Calculated properties

Within LDA, C6H6IP (space group P2_1/m) (-2.4% [010] uniaxial strain) is found to have a harmonic average of the effective mass of holes over crystal directions of 3.031 mₑ. ClO4Sb2Y (space group P4/mmm) was studied in r²SCAN, where its harmonic average of the effective mass of holes over crystal directions equals 0.786 mₑ, its G_Hill equals 46.28 GPa, its VRH Young's modulus equals 117.6 GPa, its elastic tensor component C11 equals 197.8 GPa and its elastic tensor component C12 equals 107.5 GPa. scandium indium nitride (Sc4In3N7) (space group I4/mmm) (P = 12 GPa) was studied in r²SCAN, where its harmonic average of the effective mass of holes over crystal directions equals 0.492 mₑ and its median of the energy distribution of optical transitions equals 5.874 eV. Within LDA, La2N4NbO2Ta (space group Pm) (remark: doubtful) is found to have a harmonic average of the effective mass of holes over crystal directions of 1.506 mₑ.